{"compound": "Zr2N2O", "space_group": "C2/m, #12", "system": "neutral N-site vacancy (V_N) (5-fold site), 30-atom cell, chemical potentials of the pure elements", "method": "DFT-PBEsol", "defect formation energy [eV]": 3.5}
{"compound": "Zr5N5O2", "space_group": "C2/m, #12", "system": "neutral Zr-site vacancy (V_Zr) (next to 5 N and 2 O), 36-atom cell, chemical potentials of the pure elements", "method": "DFT-PBEsol", "defect formation energy [eV]": 7.4}